Simulation summary

Calculations on the (001) facet of Pt3 Ru4 (space group No. 139) with r²SCAN (remark: on (001), nearest to Pt) yield a H$_{2}$S dissociation barrier relative to the adsorbed molecule at the r2SCAN level of 0.18 eV, an E$_{ads}$(dissociated H$_{2}$S, adjacent fragments, r2SCAN) of -1.32 eV and a r2SCAN saddle-point energy for H$_{2}$S dissociation of -0.44 eV.
Calculations on the (010) surface of ScNiB3 (space group Cmcm) with r²SCAN (remark: on (010), S nearest to Ni, H to B) yield a H$_{2}$S dissociation barrier relative to the adsorbed molecule at the r2SCAN level of 0.34 eV and a r2SCAN saddle-point energy for H$_{2}$S dissociation of -0.47 eV.